When the calcium indium aluminum telluride CaInAlTe4 (space group No. 125) is calculated with PET-MAD-S 1.6 (machine-learned potential), the B_0 is 27 GPa. When CsTlCuAgBr3Cl (space group P1) is calculated with PET-MAD-S 1.6 (machine-learned potential), the B_0 is 10 GPa. When the Pd-Fe-Ag compound Pd3FeAg2 (space group No. 123) is calculated with EAM (force field) (remark: doubtful: it relaxed to a cell whose proportions differ from the given one's by over 8%), the B_0 is 150 GPa. When NaLiBe2Sb2 (space group P-3m1) is calculated with GGA-PBEsol, the B_0 is 39 GPa. We ran HSE on the Rh-Cd-In compound Rh2CdIn3 (space group No. 69) and found that its B_0 is 106 GPa. We ran GGA-PBEsol on Zr4AlC2As (space group No. 187) and found that its B_0 is 145 GPa. When K2Ca2SbBi (space group No. 99) is calculated with SevenNet-0 (machine-learned potential), the B_0 is 16 GPa. We ran GGA-PBEsol on ordered In0.5Ga0.5VO4 (space group No. 12) and found that its B_0 is 92 GPa. We ran Stillinger-Weber (force field) on Zn7S2Se3Te2 (space group R3m) and found that its B_0 is 87 GPa. We ran MACE-MPA-0 (machine-learned potential) on Na3BiSe4 (space group I-42m) and found that its B_0 is 21 GPa. When HfZr3Zn4 (space group Im-3m) is calculated with GGA-PBEsol, the B_0 is 121 GPa. We ran SevenNet-0 (machine-learned potential) on the Ba-Ag-Sn-Pb compound Ba2Ag6SnPb (space group No. 38) and found that its B_0 is 41 GPa. When CsSbTe2 (space group No. 160) is calculated with PET-MAD-S 1.6 (machine-learned potential), the B_0 is 24 GPa. We ran GGA-PBEsol on Zr5TaC2N4 (space group P-6m2) and found that its B_0 is 263 GPa. When Cd2ZnSe2Te (space group I-4m2) is calculated with GGA-PBEsol, the B_0 is 51 GPa. We ran SevenNet-0 (machine-learned potential) on Li3AgSi2O6 (space group No. 4) and found that its B_0 is 67 GPa. We ran GGA-PBEsol on the Hf-Ru-Al compound Hf4RuAl (space group No. 97) and found that its B_0 is 135 GPa. When the Au-Ag-Sn compound Au2AgSn (space group No. 6) is calculated with GGA-PBEsol, the B_0 is 103 GPa. We ran LDA on ordered Mg0.5Zn0.5S0.75Te0.25 (space group No. 156) and found that its B_0 is 62 GPa. When Zn3HgSe2STe (space group Pm) is calculated with PET-OMat-S (machine-learned potential), the B_0 is 49 GPa. We ran vdW-DF2 on the Rh-Sn compound RhSn2 (space group No. 225) and found that its B_0 is 67 GPa. When the Zr-Pt-Pd-Zn compound Zr3Pt2PdZn3 (space group No. 189) is calculated with PET-OMAD-S (machine-learned potential), the B_0 is 144 GPa. When full-Heusler TiNi2In is calculated with r²SCAN, the B_0 is 164 GPa. When the Rb-Ag-Bi compound Rb2AgBi (space group No. 63) is calculated with LDA, the B_0 is 21 GPa.